DFT results

We ran HSE06+D3 on AlCd2LiTe4 in I-42m, no. 121 and found that its theoretical energy band gap is 2.63 eV.